DFT results

InHOSe [P21/m], on the lattice of LuHOSe
functional: HSE
calculated smallest direct gap: 0.647 eV

Al7N2P4As [R3m], on the lattice of Ga7N2P4As
functional: r²SCAN
calculated smallest direct gap: 0.197 eV

MgIn<sub>2</sub>SnO<sub>6</sub> (magnesium indium tin oxide) [P-3m1, No. 164]
functional: HSE06+D3(BJ)
calculated smallest direct gap: 1.442 eV

ordered Sr<sub>0.5</sub>Ca<sub>0.5</sub>O [R-3m, No. 166], -4.5% biaxial strain in the (11-20) plane
functional: HSE
calculated smallest direct gap: 4.966 eV